Within DFT (r2SCAN), LuYO2Br2 in Pmma is found to have a net magnetic moment μ of 0.0 μ_B/atom.

CsErZnSe3 in Cmcm was studied in r²SCAN+rVV10 (remark: 4f moments left out), where its net magnetic moment μ equals 0.0 μ_B/atom.

Within DFT (PBE), LiBaPt in P63/mmc is found to have a net magnetic moment μ of 0.0 μ_B/atom.

Within r²SCAN+rVV10, AgCuBr2 in I-42d is found to have a net magnetic moment μ of 0.0 μ_B/atom.

Within r²SCAN+rVV10, TlLaS2 in R-3m is found to have a net magnetic moment μ of 0.0 μ_B/atom.

Within r²SCAN+rVV10, Ac2RuTl in P4/mmm is found to have a net magnetic moment μ of 0.0 μ_B/atom.

Within DFT (PBE), Sc2Sb in P4/nmm is found to have a net magnetic moment μ of 0.1 μ_B/atom.

Within r²SCAN+rVV10, LuSbO4 in I-4m2 is found to have a net magnetic moment μ of 0.0 μ_B/atom.

MgBeSe2 in Pna21 was studied in r²SCAN+rVV10, where its net magnetic moment μ equals 0.0 μ_B/atom.

Within rev-vdW-DF2, ZrSBr in Pmmn is found to have a net magnetic moment μ of 0.0 μ_B/atom.

Ba2RhIr3 in R-3m was studied in DFT (r2SCAN), where its net magnetic moment μ equals 0.1 μ_B/atom.

Rb2BeSiO4 in F-43m was studied in DFT (r2SCAN), where its net magnetic moment μ equals 0.0 μ_B/atom.

Ba2Pd2In in Immm was studied in DFT (r2SCAN) (remark: the magnetic order is undecided), where its net magnetic moment μ equals 0.1 μ_B/atom.

Cs2Ag2SnS4 in P2/c was studied in DFT (r2SCAN), where its net magnetic moment μ equals 0.0 μ_B/atom.

CdAl2Te4 in P3m1 was studied in vdW-DF3-opt2, where its net magnetic moment μ equals 0.0 μ_B/atom.

Within DFT (r2SCAN), TcMn3Sb2 in P-4m2 is found to have a net magnetic moment μ of 0.7 μ_B/atom.

BeGa2I4 in P21 was studied in r²SCAN+rVV10, where its net magnetic moment μ equals 0.0 μ_B/atom.

TlSnCl3 in Pnma was studied in r²SCAN+rVV10, where its net magnetic moment μ equals 0.0 μ_B/atom.

CaCu2S2 in P-3m1 was studied in r²SCAN+rVV10, where its net magnetic moment μ equals 0.0 μ_B/atom.

AcThSi4 in P6/mmm was studied in r²SCAN+rVV10, where its net magnetic moment μ equals 0.0 μ_B/atom.

Pb2MgTeO6 in R-3 was studied in r²SCAN+rVV10, where its net magnetic moment μ equals 0.0 μ_B/atom.

Y2GeI2 in P3m1 was studied in r²SCAN+rVV10, where its net magnetic moment μ equals 0.0 μ_B/atom.

BaRh4Al2P2 in I4/mmm was studied in DFT (r2SCAN), where its net magnetic moment μ equals 0.0 μ_B/atom.

B2 YIr in Pm-3m was studied in DFT (PBE), where its net magnetic moment μ equals 0.0 μ_B/atom.

Within DFT (r2SCAN), CuMgO2 in C2/m is found to have a net magnetic moment μ of 0.0 μ_B/atom.

LaLuTe3 in Fddd was studied in r²SCAN+rVV10, where its net magnetic moment μ equals 0.0 μ_B/atom.

Within r²SCAN+rVV10, Yb2RuH6 in Fm-3m is found to have a net magnetic moment μ of 0.0 μ_B/atom.

In2TeO6 in P321 was studied in DFT (r2SCAN), where its net magnetic moment μ equals 0.0 μ_B/atom.

BaSeS in P-1 was studied in r²SCAN+rVV10, where its net magnetic moment μ equals 0.0 μ_B/atom.

Pd2Pt7Sb2Te6 in Cm was studied in r²SCAN+rVV10, where its net magnetic moment μ equals 0.0 μ_B/atom.

1H-CaAlSi was studied in DFT (PBE), where its net magnetic moment μ equals 0.0 μ_B/atom.

hexagonal WC was studied in DFT (r2SCAN), where its net magnetic moment μ equals 0.0 μ_B/atom.